DFT results

crystal  symmetry  system  functional  average nearest-neighbor distance [Å]  slab thickness d between the centres of the outermost atoms [Å]  minimum atomic pair distance r_min [Å]
Ti5Ru6Sb  Immm  (001) surface, 6.5 Å film  r²SCAN  2.612  4.442  2.561
NiAl5  P-3m1  (10-10) surface, 4.9 Å film  r²SCAN  2.505  4.427  2.344
BaRhB  P4/nmm, No. 129  (101) face, 10.8 Å slab  r²SCAN  2.390  9.376  2.029
PtAg  Pmmn, No. 59  (010) face, 7.1 Å slab  GGA-PBEsol  2.721  4.949  2.663
Mg7InSn2  I4/mmm, No. 139  (100) face, 7.2 Å slab  r²SCAN  2.958  5.205  2.878
LaCoGe2  Cmcm  (001) surface, 8.4 Å film  r²SCAN  2.549  6.478  2.325
FeIr2  P-3m1  (11-20) surface, 6.7 Å film  r²SCAN  2.540  5.251  2.506
Sc3Ru2Au  P4/mmm, No. 123  (110) face, 9.2 Å slab  r²SCAN  2.710  6.990  2.600